Calculated properties

| crystal | space group | system | functional | remark | calculated widest gap near the Fermi level [eV] | calculated gap between filled and empty levels [eV] | expt. |
|---|---|---|---|---|---|---|---|
| ZrS2 | C2/m | neutral S vacancy (site 2 of 3), 36-atom cell | PBEsol | doubtful: it relaxed to a cell whose proportions differ from the given one's by over 8% | 1.028 | 0.000 | undoped ZrS2 (C6, P-3m1): band gap = 1.68 eV (indirect) |